DFT results

the transition state of the gas-phase silylation W((CH3)3CN)2(N(CH3)2)2 + SiH4 → W((CH3)3CN)2(N(CH3)2)(SiH3) + HN(CH3)2, singlet path / ωB97X-D3(BJ) / d(W–N) of the breaking bond: 2.11 Å / MBO of the breaking W–N bond: 0.66 / d(H–Si) of the breaking bond: 2.00 Å / MBO of the breaking H–Si bond: 0.55 / bond-forming W···Si distance: 3.69 Å / Mayer bond order of the forming W-Si bond: 0.22